First-principles data

- La$_5$YAu$_4$Ag$_2$ in I4mm: AM05 (remark: doubtful: it includes the strain energy of another functional's geometry) formation enthalpy -0.54 eV per atom
- PtNi$_2$Zn in I$\bar{4}$m2: HSE06 hybrid DFT formation enthalpy -0.38 eV per atom
- Pb$_3$Sn$_2$S$_3$Se$_2$ in R3m: PET-MAD-S 1.6 (machine-learned potential) formation enthalpy -0.58 eV per atom
- Pd$_8$Al in I4/mmm: r2SCAN meta-GGA formation enthalpy -0.32 eV per atom
- Au$_2$HgSiS$_3$Te in Cm: mBEEF formation enthalpy -0.23 eV per atom
- fluorite-type SiO$_2$ in Fm$\bar{3}$m: DFT (PBEsol) formation enthalpy -1.76 eV per atom [measured: SiO2 (alpha quartz, P3121): formation enthalpy = -910.94 kJ/mol]
- NbV$_2$S$_3$ in R32: DFT-LDA formation enthalpy -1.17 eV per atom
- CdHgZn$_2$Se$_4$ in P3m1: optB86b-vdW formation enthalpy -0.48 eV per atom
- Ag2Al2STeSe2 in C2: MS2 (remark: doubtful: it includes the strain energy of another functional's geometry) formation enthalpy -0.59 eV per atom
- B$_5$N$_2$P$_2$Sb in R3m: PET-OMat-S (machine-learned potential) formation enthalpy 0.14 eV per atom
- LiPd$_2$Cu$_9$ in P$\bar{3}$m1: HSE06 hybrid DFT formation enthalpy -0.13 eV per atom
- Bi$_4$Al$_3$GaO$_{12}$ in P$\bar{1}$: OFR2 formation enthalpy -2.00 eV per atom